Simulation summary

When the lead zirconate (010) surface in P2₁/c, no. 14 (t_film = 11.1 Å) is calculated with PBEsol, the ionization energy is 5.03 eV.
When VCr₅Mo in P2₁/m, no. 11 is calculated with PBEsol, the ρ_calc is 8.042 g/cm³, the average nearest-neighbor distance ⟨dNN⟩ is 2.456 Å, the cell parameter a is 6.285 Å, the b-axis lattice constant is 4.077 Å, the c-axis length is 7.073 Å and the β (conventional cell) is 112.0 °.
We ran HSE06 on the point defect Y_Zr in PZT 50/50 in Cm, no. 8 (substituted fraction x = 1/4) and found that its calculated largest energy gap near the Fermi level is 3.780 eV and its calculated E_LUMO − E_HOMO is 0.000 eV.
When Co₄MnAlGa₂ in P4/mmm, no. 123 is calculated with SevenNet-0 (machine-learned potential), the alloy formation enthalpy from the Fm3̄m parent compounds Co₂MnGa and Co₂AlGa is 24.50 meV atom⁻¹.